## YCuIn5 (P4/mmm), neutral In-on-Cu antisite, 28-atom cell
PBEsol results
density of states within about 0.4 eV of the Fermi level: 0.386 states/eV per atom

## SrPtGa (P-6m2)
HSE06 results
density of states within about 0.4 eV of the Fermi level: 0.503 states/eV per atom

## tetragonal YSc<sub>2</sub>ZrSb<sub>2</sub> (#107), neutral Sb vacancy (V<sub>Sb</sub>) (next to 4 Sc, 4 Y and 1 Zr), supercell of 30 atoms
HSE06 results
density of states within about 0.4 eV of the Fermi level: 0.683 states/eV per atom

## hexagonal CaCu<sub>2</sub>Zn<sub>9</sub> (#191), neutral Cu vacancy (V<sub>Cu</sub>), supercell of 36 atoms
HSE12s results
density of states within about 0.4 eV of the Fermi level: 0.242 states/eV per atom